Compound & Symmetry & Case & Theory & Remark & Electron affinity [eV] & lab value \\
\hline
HfZrS4 & C2/m & sheet, 1 layer & PBE+D3(BJ) & - & 5.24 & - \\
BN & P-6m2 & sheet, 2 layers & DFT-LDA & doubtful & 1.81 & BN (cubic, F-43m): electron affinity -0.3 eV \\
O$_5$Ta$_2$ (010) & Pmmn, no. 59 & 6.5 Å thick film & DFT (PBEsol) & - & 3.79 & O5Ta2 (phase not stated): electron affinity 3.3 eV \\
AgAlS$_2$ (11-20) & P3m1, no. 156 & 5.2 Å thick film & r2SCAN meta-GGA & - & 4.34 & - \\
CdMnS2 & R3m & (11-20) surface, 8.2 Å film & DFT (PBEsol) & not the ground state & 4.35 & - \\
α-H$_2$Yb (110) & - & 5.9 Å thick film & r2SCAN meta-GGA & 4f levels left out & 1.48 & - \\
O$_4$PbSn$_3$ & Pmm2, no. 25 & atomically thin sheet, thickness of 2 layers & HSE06@PBE & doubtful & 3.64 & - \\
C$_2$GeSi (11-20) & R3m, no. 160 & 6.3 Å film with H-terminated surfaces & BLYP+D3 & - & 1.78 & - \\
ZnSe & - & (10-10) film, about 10 Å thick, with O for the outermost Se & PBE0@PBE & - & 3.96 & - \\
CdZnSe2 & R3m & (11-20) surface, 8.1 Å film & HSE06@PBE & - & 3.73 & - \\
H$_2$MgO$_2$ & - & atomically thin sheet & DFT (PBEsol) & - & 1.12 & - \\
HKS (100) & P2$_1$/m, no. 11 & 8.4 Å thick film & HSE06 hybrid DFT & - & 1.17 & - \\